Computed values

DFT-PBEsol run on beta-AlGaO₃(100) slab, 5.9-Å-thick slab finished: electron affinity = 4.03 eV
DFT-PBEsol run on rutile VO2 in P42/mnm, (001) surface, 4.2 Å film finished: density of states within about 0.2 eV of the Fermi level = 0.363 states/eV per atom, spin polarisation near the Fermi level = 97.72 %, largest spin moment on one atom = 0.577 μB